First-principles data

- scission of surface-bound Al(CH$_2$CHCH$_2$)(CH$_3$) into surface-bound Al(CH$_3$) and CH$_2$CHCH$_2$ on the Al/Ni termination of NiAl(110): RPBE//rev-vdW-DF2 (remark: this method puts whole depositions too far uphill) surface reaction energy ΔE, each adsorbate in its own cell 0.08 eV
- reaction Ru(acac)2(CO)* → Ru(acac)(CO)* + acac* on Ru/Si-terminated CsCl-type RuSi(110), acac: acetylacetonate: r²SCAN+rVV10//rev-vdW-DF2 (remark: this method puts whole depositions too far uphill) surface reaction energy ΔE, each adsorbate in its own cell -0.29 eV
- the reaction Nb(CH3)3Cl2* + H* → Nb(CH3)2Cl2* + CH4* on Si-terminated NbSi2(10-12): rev-vdW-DF2 (remark: this method puts whole depositions too far uphill; the surface itself rearranges) surface reaction energy ΔE, each adsorbate in its own cell -1.14 eV
- reaction Cu(iPr-amd)* + O* → Cu* + CH3CH(CH3)NC(CH3)(O)NCH(CH3)CH3* on Cu(111), iPr-amd: N,N'-diisopropylacetamidinate: rev-vdW-DF2 (remark: this method puts whole depositions too far uphill) surface reaction energy ΔE, each adsorbate in its own cell 1.52 eV
- the reaction CH3N* → CH3* + N* on Si/Ti-terminated Ti5Si3(0001): RPBE//rev-vdW-DF2 (remark: not checked against measurements; the program warned about an electronic state; its magnetic state may differ from rev-vdW-DF2's) surface reaction energy ΔE, each adsorbate in its own cell -1.12 eV
- bare TiN(100), reaction [C6H6N]* + Ru(PhEt)(Et-chd) → [C6H6N]Ru(PhEt)* + Et-chd (Ru(PhEt)(Et-chd) = (1-ethyl-1,4-cyclohexadiene)(ethylbenzene)ruthenium) at a full inhibitor layer of aniline (bound by aniline → C6H6N* + ½ H2; 4.5 per nm²), less one molecule per cell,, 1.78 nm² cell: rev-vdW-DF2//r²SCAN+rVV10 (remark: not checked against measurements) final-state energy with products adsorbed, relative to reactants at infinite separation 0.86 eV, reaction energy to the fully separated products, referenced to the separated reactants 1.38 eV
- Si$_{32}$P$_4$O$_{74}$ supercell representing PSG with Si/P = 8, reaction Si-O + HBr → Si-Br + H-O of one molecule with one Si-O bond, for one 1.63 Å Si–O bond chosen for its low-energy transition state, attacked Si coordinated by 4 O, leaving O by 2 Si, Si–O–Si angle 127°: r²SCAN on r²SCAN+rVV10 geometries (remark: the same calculation in r2SCAN+rVV10 missed its lab check on reaction energies; the glass is a bond-switching model) overall reaction energy from the free gas molecule and guest-free glass to the product (negative if downhill) 0.58 eV
- scission of surface-bound Hf(NH$_3$)Cl$_2$ into surface-bound HfCl$_2$ and NH$_3$ on the Hf/N termination of HfN(100): rev-vdW-DF2 (remark: this method puts whole depositions too far uphill; the program warned about an electronic state) surface reaction energy ΔE, each adsorbate in its own cell -0.02 eV
- clean Mo(110) surface, reaction AlMe3 → C3H8Al* + H* (by C-H scission; AlMe3 = trimethylaluminium), cell footprint 1.12 nm²: r²SCAN+rVV10 (remark: not checked against measurements) adsorbed-product state energy with respect to the isolated reactants (with annealing of the surface) -3.11 eV
- clean Ru(0001) surface, reaction TiI4 → TiI3* + I*, cell footprint 1.01 nm²: optB88-vdW//r²SCAN+rVV10 (remark: not checked against measurements; other bonds change too) final-state energy with products adsorbed, relative to reactants at infinite separation -5.46 eV
- amorphous HfO2 with 6.7 OH per nm², reaction O-H* + Hf(NMe2)4 → O-Hf(NMe2)3* + HNMe2 (Hf(NMe2)4 = tetrakis(dimethylamido)hafnium) at a full inhibitor layer of butanethiol (bound by BuSH + OH* → C4H9S* + H2O; 3.3 per nm²), less one molecule per cell,, 1.19 nm² cell: ωB97M-V//r²SCAN+rVV10 (remark: not checked against measurements; one patch of a glass that a learned potential made) final-state energy with products adsorbed, relative to reactants at infinite separation -2.26 eV
- elementary step cyclo[C(CHCH)CHCHCHCH]* → cyclo[C(CCH)CHCHCHCH]* + H* on the Al/Co-terminated CoAl(110) surface: optB88-vdW//rev-vdW-DF2 (remark: not checked against measurements) surface reaction energy ΔE, each adsorbate in its own cell -0.25 eV
- surface decomposition of SiF$_2$I* to SiF$_2$* + I* on the Si termination of tetragonal-phase MoSi$_2$(112): r²SCAN+rVV10//rev-vdW-DF2 (remark: not checked against measurements) surface reaction energy ΔE, each adsorbate in its own cell -0.35 eV
- the reaction BOC(CF3)(CHC(CF3)(O))* → hfac* + B* on Ir(111), hfac: hexafluoroacetylacetonate: r²SCAN+rVV10//rev-vdW-DF2 (remark: not checked against measurements) surface reaction energy ΔE, each adsorbate in its own cell 0.84 eV
- clean W(110) surface, reaction Si2Cl6 → Si(SiCl3)Cl2* + Cl* at a full inhibitor layer of butanethiol (bound by BuSH → C4H9* + S* + ½ H2; 2.7 per nm²), less one molecule per cell,, cell footprint 1.48 nm²: r²SCAN+rVV10 (remark: not checked against measurements) final-state energy with products adsorbed, relative to reactants at infinite separation -2.37 eV
- cleavage of hydrogen from surface-bound SiHF$_2$, with SiF$_2$ and H both staying adsorbed, on C54-TiSi$_2$(111) terminated by silicon: rev-vdW-DF2 (remark: not checked against measurements) surface reaction energy ΔE, each adsorbate in its own cell -0.12 eV